Q: What does PBE0-D3(BJ) give for the gas-phase reaction SnCl3(NiPr2) → SnHCl3 + iPrN=CMe2 (remark: not checked against measurements)?
A: The 298 K reaction enthalpy is 82.3 kJ mol⁻¹ and the reaction entropy change at 298 K, 1 bar is 188 J/(mol K).

Q: What does CCSD(T)//PBE0-D3(BJ) give for the gas-phase reaction SeCl2 + NH3 → SeCl(NH2) + HCl (remark: not checked against measurements)?
A: The 298 K reaction enthalpy is -0.5 kJ mol⁻¹.

Task: estimate the rev-vdW-DF2//PBE0-D3(BJ) result for the gas-phase reaction CH3C(CH2)CH3 → CH3C(CH2)CH2 + H.
Answer: ΔH_r(T = 298 K) 364.6 kJ mol⁻¹

Task: estimate the CCSD(T)//PBE0-D3(BJ) result for the gas-phase reaction InMe2(OiPr) → InHMe2 + Me2CO (remark: not checked against measurements).
Answer: 298 K reaction enthalpy 99.3 kJ mol⁻¹

Q: What does rev-vdW-DF2//PBE0-D3(BJ) give for the gas-phase reaction Ti(N(CH3)2)3Cp → Ti(CH3NCH2)(N(CH3)2)Cp + HN(CH3)2 (remark: not checked against measurements)?
A: The ΔH_r(T = 298 K) is 159.6 kJ mol⁻¹.

Task: estimate the PBE0-D3(BJ)//ωB97X-D3(BJ) result for the gas-phase reaction HfI4 + Si(OH)3(Si(OH)3) → Hf(Si(OH)3)I3 + SiI(OH)3 (second reactant: a molecular model of an oxygen vacancy, which is an Si-Si bond; surface modeled: silica) (remark: not checked against measurements; the pair has a much lower bound form, so the molecule may stay on the site instead; the new group bends back onto the metal, which a surface may not allow).
Answer: ΔH_r(T = 298 K) 85.5 kJ mol⁻¹

Task: estimate the optB88-vdW//PBE0-D3(BJ) result for the gas-phase reaction Al(C2H5)2Br → Al(C2H5)2 + Br (remark: not checked against measurements).
Answer: ΔH_r(T = 298 K) 425.1 kJ mol⁻¹

Q: What does PW6B95-D3(BJ)//ωB97X-D3(BJ) give for MoCl4 + SiH2Cl2 → MoHCl3 + SiHCl3 (gas-phase ligand exchange) (remark: not checked against measurements)?
A: The ΔH_r(T = 298 K) is 16.3 kJ mol⁻¹.